{"compound": "WSeTe", "space_group": "P-6m2", "system": "7% unlike-species pairs, P-6m2 ordering", "method": "rev-vdW-DF2", "E − E(P-6m2 order, 0% unlike pairs) [meV atom⁻¹]": -0.395}
{"compound": "MoSeTe", "space_group": "P3m1", "method": "rev-vdW-DF2", "E − E(P-6m2 order, 0% unlike pairs) [meV atom⁻¹]": -2.506}